Task: estimate the r2SCAN+rVV10 on rescaled PBEsol geometries result for the Sn impurity on the (110) surface of cubic Mo [No. 229] (unreconstructed vicinal (5 4 $\bar{1}$) surface, steps along [1$\bar{1}$1], terrace width 11.5 Å, one Sn atom per 8.1 Å of step length) (remark: not checked against measurements).
Answer: step binding energy (most stable step site vs. most stable terrace site, positive if the step is favored) 0.25 eV, shift in step-edge energy per unit length for terrace-to-step transfer of tin -30 meV/Å, log10 of the step-to-terrace site occupancy ratio (most stable site of each, dilute Boltzmann estimate at 25 °C) 4.2, log10 of the step-to-terrace site occupancy ratio (most stable site of each, dilute Boltzmann estimate at 200 °C) 2.6 and log10 of the step-to-terrace site occupancy ratio (most stable site of each, dilute Boltzmann estimate at 400 °C) 1.9